compound	symmetry	system	theory	result
MgIn5Ga	Pbcm, No. 57	-	DFT (r2SCAN)	average volume per atom 24.4 Å³/atom
In2SbP	I-42d, No. 122	-	phonons at Γ and the response to a field (r2SCAN+rVV10)	AMSET input static dielectric constant ε_0 15.1; polar phonon effective energy ħω_eff 32 meV
chalcopyrite-type BeSiP2	-	start: r²SCAN	G₀W₀@r2SCAN	offset of the smallest direct gap above the band gap in G0W0 starting from r2SCAN 0.00 eV
HfZrRh2Sb2	P-4m2, No. 115	(1 1 0) surface	DFT (r2SCAN)	γ_surf 1.81 J/m^2
Mg4GeP4	P-43m	(211) surface	DFT (r2SCAN)	γ_surf 0.34 J/m^2
CaHf3B8	P6/mmm	-	DFT (r2SCAN)	average volume per atom 10.4 Å³/atom
KGa2VO6	I4_1/a, No. 88	-	r2SCAN+U	volumetric mass density 3.24 g/cm3; energy above the convex hull of competing phases 67 meV atom⁻¹
Cs3In2GaSb12	C2, No. 5	-	DFT (r2SCAN)	incompressibility 15 GPa
LiIn2	Immm, No. 71	-	DFT (r2SCAN)	formation energy from the elements -0.22 eV per atom
Li4Al2Ti5Nb4O25	P1, No. 1	-	DFT (r2SCAN)	incompressibility 165 GPa
IrSnP	Pmn2_1, No. 31	temperature: 300	Boltzmann equation in PET-MAD, on a structure that the potential relaxed and DFT didn't	mean phonon thermal conductivity κ_ph at 300 K from the Peierls-Boltzmann equation with a learned interatomic potential 16.17 W/mK; lattice thermal conductivity along the most conductive direction at 300 K from the Boltzmann transport equation with a machine-learned potential 18.34 W/mK; lattice contribution to the thermal conductivity at 300 K, minimized over direction (Boltzmann equation, ML interatomic potential) 14.35 W/mK; MLIP-based Boltzmann-transport lattice thermal conductivity anisotropy (highest/lowest direction) at 300 K 1.28; mean phonon thermal conductivity κ_ph at 300 K for isotopically pure material (Boltzmann transport, machine-learned force field) 17.08 W/mK; avg. phonon linewidth/frequency (300 K, BTE, ML potential) 0.56 %
Zn2HfTiN4	Pc, No. 7	-	DFT (PBEsol)	net spin moment 0.00 μB/atom
TaMoO4	Cmmm, No. 65	-	r2SCAN+U	volumetric mass density 7.87 g/cm3; energy above the convex hull of competing phases 30 meV atom⁻¹
MgNiP2O7	C2, No. 5	-	r2SCAN+U	average volume per atom 10.8 Å³/atom
Be3TeSe2	Cc, No. 9	temperature: 300	Boltzmann equation in r2SCAN+rVV10	average κ_L at 300 K (BTE, r2SCAN) 41.88 W/mK; vdW-corrected r2SCAN phonon thermal conductivity κ_ph in the direction of poorest heat conduction at 300 K 38.7 W/mK; lattice thermal conductivity anisotropy ratio κ_max/κ_min at 300 K (BTE, r2SCAN) 1.15; r2SCAN BTE mode-averaged phonon linewidth normalized by frequency at 300 K 0.24 %; ratio of coherence conductivity κ_c to total lattice thermal conductivity κ_L at 300 K (BTE with the r2SCAN functional) 0.36 %
Sr2Hf2Ta3Fe4Sb5S2	I-4m2, No. 119	-	DFT (r2SCAN)	formation energy from the elements -0.72 eV per atom
Ag2Be17S18	P-421m	-	DFT (r2SCAN)	net spin moment 0.00 μB/atom
Cs3Ca2Mo2O8(AsO4)	C2/c, No. 15	-	DFT (r2SCAN)	volumetric mass density 4.18 g/cm3; energy above the convex hull of competing phases 44 meV atom⁻¹; E_coh 5.10 eV per atom
Lu6Th2V5Re3B32	Pm	-	DFT (r2SCAN)	average volume per atom 10.1 Å³/atom
Na4Ga3Ge3O12Br	P-43n	-	hybrid DFT (HSE06)	theoretical bandgap energy 4.94 eV
YAuS2	R-3m, No. 166	-	hybrid DFT (HSE06)	theoretical bandgap energy 2.82 eV
KBiTe2	R-3m, No. 166	temperature: 600, bands: hse06, carriers: holes, doping: 19	strained cells' stresses (r2SCAN+rVV10)	AMSET input longitudinal modulus 53 GPa
K3Na3Bi2	P-4m2	-	r2SCAN+rVV10, at 300 K with vibrations	vibrationally corrected r²SCAN volume at 300 K 33.18 Å³/atom
Ba2HgGe	Fm-3m, No. 225	-	DFT (r2SCAN)	average volume per atom 34.3 Å³/atom
LiTiO2	I4_1/amd, No. 141	double counting: following, bands: r2scan, kelvin: 600, wavelength: 633	r2SCAN+DMFT at 600 K with no U on the anions, paramagnetic, from the conductivity under 0.5 eV	DMFT plasma frequency from the optical conductivity below 0.5 eV 3.82 eV
FeAlF5	Cmcm	-	r2SCAN+U	shear modulus 47 GPa; tensile modulus 123 GPa
Cu8ZnCoTa6O24	R-3, No. 148	-	r2SCAN+U	formation energy from the elements -2.06 eV per atom
TaSbO5	P-1	temperature: 300	hybrid DFT (HSE06)	κ_L along c at 300 K (HSE06, phonon BTE) 19.48 W/mK
Si3F10	C2, No. 5	-	r2SCAN with independent particles and HSE06's gap, where absorption reaches 1 per μm	optical absorption edge taken at α = 1 μm⁻¹ 3.26 eV
ErCuO2	P2/c, No. 13	-	r2SCAN+U	shear modulus 50 GPa; tensile modulus 133 GPa
GeBr4	P21/c	-	r2SCAN+rVV10	volumetric mass density 3.90 g/cm3; energy above the convex hull of competing phases -163 meV atom⁻¹; E_coh 2.67 eV per atom
HgAl2S4	Fd-3m, No. 227	-	hybrid DFT (HSE06)	formation energy from the elements -0.96 eV per atom